{"formula": "NiCl(NH3)⁻ formation by electron attachment to gas-phase NiCl2(NH3) with loss of a neutral chlorine atom", "xc": "CCSD(T)//ωB97X-D3(BJ)", "remark": "not checked against measurements; a ground state's spin is unsure", "thermochemical threshold Eth(0 K) [eV]": 2.79}
{"formula": "gas-phase ion-pair formation e⁻ + BCl(OtBu) → BCl⁻ + OtBu⁺ (rearranged) + e⁻", "xc": "CCSD(T)//ωB97X-D3(BJ)", "remark": "not checked against measurements", "thermochemical threshold Eth(0 K) [eV]": 10.18}
{"formula": "AsBr⁻ formation by electron attachment to gas-phase AsBr2 with loss of a neutral bromine atom", "xc": "ωB97M-V//ωB97X-D3(BJ)", "remark": "not checked against measurements", "thermochemical threshold Eth(0 K) [eV]": 1.12}
{"formula": "electron-impact ion-pair formation from gas-phase TaClBr4 giving TaBr4⁺ and Cl⁻", "xc": "PBE0-D3(BJ)//ωB97X-D3(BJ)", "remark": "not checked against measurements", "thermochemical threshold Eth(0 K) [eV]": 6.90}
{"formula": "the gas-phase dissociative ionization e⁻ + BClBr2 → BClBr + Br⁺ + 2 e⁻", "xc": "CCSD(T)//ωB97X-D3(BJ)", "remark": "not checked against measurements", "thermochemical threshold Eth(0 K) [eV]": 15.88}
{"formula": "WO(NH2)⁻ formation by electron attachment to gas-phase WO2(NH2) with loss of a neutral oxygen atom", "xc": "r2SCAN-D4//ωB97X-D3(BJ)", "remark": "not checked against measurements; a ground state's spin is unsure", "thermochemical threshold Eth(0 K) [eV]": 6.73}
{"formula": "gas-phase dissociative ionization e⁻ + MoCpH → MoCp + H⁺ + 2 e⁻", "xc": "PBE0-D3(BJ)//ωB97X-D3(BJ)", "remark": "not checked against measurements; a ground state's spin is unsure", "thermochemical threshold Eth(0 K) [eV]": 16.63}
{"formula": "the gas-phase dissociative electron attachment e⁻ + HfCpF2 → HfCpF⁻ + F", "xc": "B2GP-PLYP-D3(BJ)//ωB97X-D3(BJ)", "remark": "not checked against measurements", "thermochemical threshold Eth(0 K) [eV]": 6.17}
{"formula": "the gas-phase ion-pair formation e⁻ + cyclohexanone → C6H9O⁺ (SMILES O=C1[CH]CCCC1) (rearranged) + H⁻ + e⁻", "xc": "r2SCAN-D4//ωB97X-D3(BJ)", "remark": "not checked against measurements", "thermochemical threshold Eth(0 K) [eV]": 10.32}
{"formula": "the gas-phase ion-pair formation e⁻ + ZrMeF2 → ZrMeF⁺ + F⁻ + e⁻", "xc": "PBE0-D3(BJ)//ωB97X-D3(BJ)", "remark": "not checked against measurements", "thermochemical threshold Eth(0 K) [eV]": 10.23}
{"formula": "gas-phase dissociative electron attachment e⁻ + HNEt2 → NEt2 + H⁻", "case": "parent molecule: diethylamine", "xc": "r2SCAN-D4//ωB97X-D3(BJ)", "remark": "not checked against measurements", "thermochemical threshold Eth(0 K) [eV]": 3.02}
{"formula": "loss of a neutral As atom on electron ionization of gaseous As(SiH3) to leave SiH3⁺ and 2 free electrons", "xc": "CCSD(T)//ωB97X-D3(BJ)", "remark": "not checked against measurements", "thermochemical threshold Eth(0 K) [eV]": 10.40}